DD-RSH-CAM run on C₅H₅ClIAs [No. 11], at 1 GPa finished: computed Eg^dir = 4.168 eV
DFT (LDA) run on NaFeH3 [P63/mmc], spins up-down-up-down (remark: doubtful: the result may have an error that comes from the set-up or the analysis) finished: max. atomic spin moment ms = 0.000 μ_B
DFT-PBEsol run on Eu4MgZn3Ge4 [Imm2] finished: ΔHf = -0.6 eV atom⁻¹
MACE-MPA-0 (machine-learned potential) run on barium orthostannate [No. 70] finished: ΔHf = -2.4 eV atom⁻¹
HSE06+D3 run on 3R-tungsten disulfide [No. 160], +3% shear strain between [1-100] and [11-20] finished: computed band-gap energy = 1.7 eV; vs observed: unstrained WS2 (3R, R3m): optical gap = 2.07 eV
DFT-PBEsol run on ordered Al₀.₅In₀.₅S [No. 160] finished: elastic stiffness constant C44 = 30.32 GPa, ν (Hill average) = 0.255, longitudinal wave velocity of the polycrystalline aggregate = 5.058 km s⁻¹, transverse sound velocity vt of the polycrystalline aggregate = 2.902 km s⁻¹, Debye temperature (elastic) = 356.1 K
PET-MAD-S 1.6 (machine-learned potential) run on Mg2Ni3Si [R-3m] finished: cell volume per atom = 13 Å³ per atom
DFT-r2SCAN run on AlAs₂Ga₂N [No. 156] finished: ΔHf = -0.3 eV atom⁻¹
PBEsol+D3 run on silver copper sulfide [No. 63], -1% biaxial strain in the (001) plane (remark: doubtful: it relaxed to a cell whose proportions differ from the given one's by over 8%) finished: lowest zone-center optical phonon frequency (negative if imaginary) = 45.68 cm⁻¹
DFT-HSE06 run on CaO2 [Pna21] finished: computed band-gap energy = 5.9 eV
DFT-PBEsol run on niobium manganese oxide (Nb₃MnO₆) [No. 182] finished: magnetization M = 0.4 μ_B/atom
PET-MAD-S 1.6 (machine-learned potential) run on potassium magnesium iridium chloride (KMgIrCl₆) [No. 149] finished: cell volume per atom = 27 Å³ per atom
MACE-MPA-0 (machine-learned potential) run on SrLaZnNbO6 [P1] finished: polycrystalline shear modulus in the Voigt-Reuss-Hill approximation = 49.17 GPa, E_VRH = 131.0 GPa, ν (Hill average) = 0.332, longitudinal wave velocity of the polycrystalline aggregate = 5.710 km s⁻¹, transverse sound velocity vt of the polycrystalline aggregate = 2.863 km s⁻¹, Debye temperature (elastic) = 403.4 K
DFT-r2SCAN run on CaVNO2 [I4/mcm] finished: computed band-gap energy = 0.0 eV
BEEF-vdW run on Cu3Al2Sn [Amm2] (remark: doubtful: it includes the strain energy of another functional's geometry) finished: ΔHf = 0.0 eV atom⁻¹
DFT-PBEsol run on Hf6VCrMn8 [I4/mmm] (remark: doubtful) finished: ΔHf = -0.1 eV atom⁻¹